Computed values

formula	symmetry	case	method	remark	result
H_i defect in amorphous In-Zn oxide, cation ratio In:Zn = 5:1	-	mean across sites	HSE06	a learned potential made the glass; not checked against measurements; leaves out levels buried in the valence band, so may be too shallow; some of its traps are shallow in r2SCAN, and may ionise in a larger cell	filled Kohn-Sham defect level relative to the conduction band minimum (charge -1, as a hydroxyl beside two trapped electrons) -0.49 eV
isolated slab with 8 metal-atom layers built from bulk ferroelectric Pca21 HfO2 in the (101) orientation	-	polar axis ∥ c, 3 O_ads (peroxide)/36 Å² on each face	one-shot HSE06 on r²SCAN+rVV10 orbitals and geometries	not checked against measurements; includes the effect of the field from its faces' net charge; it may have no barrier to the lower form; only metastable	slab energy in excess of the bulk crystal and free O2 at 0 K, divided by the total area of both surfaces 2.563 J/m²; relative energy (references: bulk monoclinic P21/c and free O2, 0 K) 799.8 meV per cation; ΔE_rxn for bare film + O2 → surface peroxide, per O added (negative if exothermic) 0.479 eV
hydroxylated monoclinic ZrO2(-111) facet bearing 4.5 bridging OH groups per square nanometer	-	MoCl5 adsorbed on a full inhibitor layer of bis(dimethylamino)dimethylsilane (bound by SiMe2(NMe2)2 + H* → SiC4H12N* + C2H7N; 2.3 per nm²), less one molecule per cell,, 10 Pa gas pressure, 1.33 nm² cell	transition-state theory on optB88-vdW//r²SCAN+rVV10	not checked against measurements; with estimated vibrations	base-10 logarithm of the equilibrium fractional coverage of the intact adsorbate at 400 °C, without reactions 0.0
gas-phase reaction Ti(NMe2)3(OMe) → TiH(NMe2)3 + HCHO	-	-	CCSD(T)//PBE0-D3(BJ)	not checked against measurements	heat of reaction at 298 K (ΔH, negative if exothermic) 243.9 kJ mol⁻¹
wurtzite GaN	P63mc	Fe on Ga's site next to a vacancy of Ga, charge -2, spin 3, about C1 symmetry, nucleus: Ga with 4 N at 1.92 to 1.96 Å, 4.5 Å from the atom with the most spin	HSE06	-	⁶⁹Ga quadrupolar coupling constant CQ 13.7 MHz; nuclear quadrupole coupling asymmetry η 0.20; ∫(ρ↑ − ρ↓) dV over the atom's Voronoi cell -0.004 electrons; s-projected spin magnetization within the atom's PAW sphere -0.006 electrons; spin-up minus spin-down p occupation in the atom's PAW sphere -0.011 electrons; d-orbital spin population in the atom's PAW sphere 0.009 electrons
a-InGaZnO4 at a low density of 5.53 g/cm³	-	In atom (bonded to 5 O; 3.47 Å from the defect) at interstitial H (charge +1; as a hydroxyl; nearest metals Ga at 2.4 Å, In at 2.7 Å, Ga at 2.8 Å, Zn at 2.9 Å and In at 3.5 Å)	r²SCAN	such values missed their lab check, which had only other elements; a learned potential made the glass	¹¹⁵In quadrupolar coupling constant C_Q -257 MHz; asymmetry parameter of the nuclear quadrupole interaction 0.65
beta-Si3N4	-	As_N center, charge -1, spin 1/2, on the N site with 3 Si at a mean 1.74 Å, about C1 symmetry, nucleus: Si with 3 N at 1.75 to 1.77 Å, 1 As at 2.25 Å and 1 Si at 2.44 Å, with the most spin	HSE06	this charge is never the stable one; the isotropic part lacks core polarization	²⁹Si HFC Axx (principal value of smallest magnitude) -264 MHz; intermediate-magnitude principal value of the ²⁹Si hyperfine tensor -265 MHz; ²⁹Si HF tensor principal value Aii (largest in magnitude) -369 MHz
polar orthorhombic (Pca21) Hf0.5Zr0.5O2 with Y on 3.12% of the cation sites and H on 1.56% of the anion sites	-	stress-free, one quasi-random Zr16Hf15YO63H cell, single domain, axis 1 the long one and 3 along the polarization as counted from fluorite	HSE06	not checked against measurements	piezoelectric coefficient e33 -1.29 C/m²; piezoelectric coefficient e31 -1.82 C/m²; piezoelectric coefficient e32 -1.54 C/m²; piezoelectric coefficient e15 -0.29 C/m²; piezoelectric coefficient e24 0.57 C/m²
pyrrole adsorbed on bare α-MoO3(010)	-	undissociated, 0.77 molecules/nm²	rev-vdW-DF2//r²SCAN+rVV10	the gap nearly closes, so it's sensitive to the cell and method	electronic adsorption energy ΔE_ads, exothermic negative -0.50 eV
Si(100)-(2×1):H,OH (one of each per dimer, OH at the same end of every dimer in a row)	-	band of the torsion of OH bonded to Si (one mode per cell) at the reacting site after the step O-H* + Hf(NEtMe)4 → O-Hf(NEtMe)3* + HNEtMe, simulation cell of 1.2 nm²	rev-vdW-DF2	not checked against measurements; the product may have lower forms	IR intensity per cell with the field normal to the surface 0.3 km/mol
gas-phase reaction Al(CH3CH(CH2)CH3)2(CH3) → AlH(CH3CH(CH2)CH3)(CH3) + CH3C(CH2)CH3	-	-	PBE0-D3(BJ)	-	ν_imag of the transition state (magnitude) 608 cm^-1; C-H bond length in the transition state (breaking bond) 1.75 angstrom; Al-C bond length in the transition state (breaking bond) 2.117 angstrom; d(Al–H) at the transition state for the incipient bond 1.667 angstrom
planar-constrained hexagonal h-GaN with 33.3% of the cations replaced by Lu	-	stress-free, Ga32Lu16N48 SQS supercell, one configuration	r²SCAN+rVV10	not checked against measurements	lattice constant a 3.506 angstrom; cell parameter c 4.683 angstrom
MgCu2-type SrAl2	Fd-3m	r2SCAN-relaxed structure	PBEsol	-	ρ₀λ product (constant mean free path approximation) 12.9 ×10⁻¹⁶ Ω m²
[Fe(CH3N5)(OH)(H2O)4]²⁺(aq)	-	octahedral, sextet, ligand bound by 1 ring N, protonated at ring N; ligand, in any protonation state: 5-aminotetrazolate	B3LYP-D4/C-PCM with no outer waters	-	bond distance d(O–H) for the H with the most positive atomic charge 0.972 angstrom; zero-point energy 465.1 kJ mol⁻¹; co-ordination number of the iron centre 6
amorphous Al2O3 with 7.2 OH per 100 Å² of surface	-	MoOCl4 adsorbed on a full inhibitor layer of (dimethylamino)trimethylsilane (bound by SiMe3(NMe2) + H* → SiC3H9* + C2H7N; 2.7 per nm²), less one molecule per cell,, supercell area of 1.11 nm²	transition-state theory on optB88-vdW//r²SCAN+rVV10	not checked against measurements; one patch of a glass that a learned potential made; the slab has a lower form; with estimated vibrations	Arrhenius activation energy Ea,des for desorption of the intact molecule, T = 400 °C 0.87 eV; log10 of the molecular desorption rate constant in s⁻¹ at 250 °C 8.1; log10 of the molecular desorption rate constant in s⁻¹ at 400 °C 10.0; log10 of the molecular desorption rate constant in s⁻¹ at 550 °C 11.2
ZrF4 + HCOOH → Zr(HCOO)F3 + HF (gas-phase protonolysis)	-	-	ωB97X-D3(BJ)	-	Zr–F interatomic distance for the bond that reacts in the first reactant 1.90 angstrom; MBO(Zr–F) for the reacting bond in the first reactant 0.92; Hirshfeld charge of Zr in the first reactant 1.06 e; reacting H-O bond distance in reactant 2 0.97 angstrom; MBO(H–O) for the reacting bond in the second reactant 0.95
reaction 2 CoSi(s) + Si2H6(g) → 2 CoSi2(s) + 3 H2(g)	-	-	optB88-vdW//rev-vdW-DF2	not checked against measurements	electronic contribution to the reaction energy -0.77 eV; Gibbs reaction energy at 200 °C, all gases at 1 bar each -1.77 eV; Gibbs reaction energy at 300 °C, all gases at 1 bar each -1.95 eV; Gibbs reaction energy at 400 °C, all gases at 1 bar each -2.14 eV
[1-100] symmetric tilt grain boundary with boundary plane (22-41) in hcp Re	-	-	LAK + Landauer transport	the same calculation in r2SCAN missed its lab check; a lower structure may exist	areal resistance 1.08 fΩ m²; average probability of electron reflection 52.7 %; area-normalised Landauer conductance, G/A 0.4889 ×10¹⁵ S/m²
clean (111) facet of Pt	-	reaction [C6H6N]H* + Hf(NMe2)4 → [C6H6N]Hf(NMe2)3* + HNMe2 (Hf(NMe2)4 = tetrakis(dimethylamido)hafnium) at a full inhibitor layer of aniline (bound by aniline → aniline*; 1.8 per nm²), 10 Pa gas pressure, 1.67 nm² cell	transition-state theory on optB88-vdW//r²SCAN+rVV10	not checked against measurements; with estimated vibrations	log10 of the site-normalized net reaction rate in s⁻¹ at 150 °C, with competing channels neglected 1.9; log10 of the site-normalized net reaction rate in s⁻¹ at 250 °C, with competing channels neglected 0.4; log10 of the site-normalized net reaction rate in s⁻¹ at 350 °C, with competing channels neglected -0.6
TiN	Fm-3m	under (110)[001] shear, all other stress components relaxed	PBEsol	past the first instability in r2SCAN	true shear stress at a shear strain of 31.5% 54.1 GPa; true shear stress at a shear strain of 35% 57.9 GPa; true shear stress at a shear strain of 38.5% 60.3 GPa; true shear stress at a shear strain of 42% 61.1 GPa; true shear stress at a shear strain of 45.5% 60.3 GPa
PbF2(111) in the β phase	-	reaction Pb(OCH3)* + F* → Pb vacancy + PbF(OCH3)(g) at a top Pb atom (originally bonded to 7 F), cell area 1.35 nm²	RPBE//r²SCAN+rVV10	not checked against measurements; the vacancy's form may be peculiar to r2SCAN+rVV10	ΔE_des of the etch product 1.52 eV
non-crystalline In-Zn oxide of metal composition In:Zn = 1:1	-	In atom (bonded to 6 O; 2.73 Å from the defect) at interstitial H (charge +1; as a hydroxyl; nearest metals In at 2.6 Å, Zn at 2.6 Å, In at 2.7 Å, In at 2.9 Å and In at 3.0 Å)	LAK on r²SCAN geometries	such values missed their lab check, which had only other elements; a learned potential made the glass; includes a lasting rearrangement of the glass	¹¹⁵In quadrupolar coupling constant C_Q -256 MHz
zinc-blende Si0.5Ge0.5	-	F_i center, alloy with ordered site occupancy, spin-only moment 0 μ_B at charge state +1, 1 μ_B at charge state 0	r²SCAN	the same atoms are lower as another defect; one charge is never the lowest (negative U); from an extrapolated curve; such values missed their lab check	relaxation energy in charge state 0, from the equilibrium geometry of charge state +1 0.16 eV; S (q = 0, from the q = +1 geometry) 12
Nb at the Mo/TiN coincidence phase boundary, (110) plane of Mo against the N-terminated (111) plane of TiN	-	area per solute 0.98 nm², supercell with 14:13 surface cells, rotation angle 0.8°, in-plane strains in TiN of 0.2% and -2.7%	r²SCAN	not checked against measurements; an idealized interface, with no sites tried inside the TiN	minimum segregation energy over all sites, relative to a substitutional site in bulk Mo (negative if bound) -0.73 eV